Simulation summary

Calculations on tetragonal HfO4Pb (space group I41/a, no. 88) with r2SCAN+rVV10 yield an atomic volume of 12 A^3/atom.
Calculations on cubic Au2HfZn (space group Fm-3m, no. 225) with DFT (r2SCAN) yield a net spin moment of 0.0 μB per atom.